Computed values

1. reaction Ti(CH3)2Cp2* → Ti(CH2)(CH3)Cp2* + H* on Si-terminated C54-TiSi2(111) precovered with 13.2 H per nm², 1.82 nm² surface supercell: harmonic transition-state theory on optB88-vdW//rev-vdW-DF2 (remark: the same calculation in rev-vdW-DF2 missed its lab check on clean surfaces' barriers; the surface itself rearranges; the layer rearranges into a lower form than its reference; the layer has a lower arrangement that the search missed; the barrier may be too high, as the path starts above the reactants' lowest state; counts from the reactant's rearranged layer; the top may be too high, as its layer is in a higher form than the reactant's; the search may have missed a lower arrangement of the layer; may include a further rebuilding of the surface; only an estimate, as no saddle converged; may be too fast, as any rise to the separated fragments isn't counted) log10 of the forward rate constant in s⁻¹ (200 °C) -9.6, log10 of the forward rate constant in s⁻¹ (300 °C) -5.8, log10 of the forward rate constant in s⁻¹ (400 °C) -3.1
2. reaction MoO2(acac)2* → MoO2(acac)* + acac* on Mo(321), acac: acetylacetonate: harmonic transition-state theory on rev-vdW-DF2 (remark: this method missed its lab check on barriers; the barrier may be far too high, as the path may not begin at the reactant's lowest pose; no saddle, as the path falls straight to the products) log10 of the forward rate constant in s⁻¹ (200 °C) 7.7, log10 of the forward rate constant in s⁻¹ (300 °C) 8.7, log10 of the forward rate constant in s⁻¹ (400 °C) 9.4, log10 of the backward rate constant in s⁻¹ (300 °C, per site at unit coverages) -7.1